We ran r²SCAN+rVV10 on SiMe3Cl adsorbed on fluorinated β-Ga2O3(010), with 2.9 terminal F and 8.7 bridging F per nm² (coverage 0.73 per nm², intact) (remark: the surface is metastable, as it has a lower form; at best metastable, as a reacted form is lower in r2SCAN+rVV10) and found that its shortest interfacial Cl-Ga bond, adsorbate Cl to substrate Ga is 2.44 angstrom, its maximum adsorption-induced Si–Cl bond length change is 0.091 angstrom and its maximum adsorption-induced Si–C bond length change is -0.014 angstrom.